First-principles data

Ag$_{2}$PdY$_{3}$ (space group P4/mmm) (pressurized to 1 GPa) was studied in DFT-LDA, where its N(E) within ~0.2 eV of E$_{F}$ equals 0.727 states/eV per atom. Within DFT (PBEsol), AlAu$_{2}$Ag (space group Cm) (remark: doubtful: it relaxed to a cell whose proportions differ from the given one's by over 8%) is found to have a N(E) within ~0.2 eV of E$_{F}$ of 0.241 states/eV per atom, a ⟨v$_{F}$⟩ of 9.432 10⁵ m/s, an isotropic shear modulus μ (Hill approximation) of 34.26 GPa, a polycrystalline Young's modulus (Hill) of 95.15 GPa, a ħω_p (directional average) of 6.542 eV and a direction-averaged ρλ of 12.33 10⁻¹⁶ Ω m².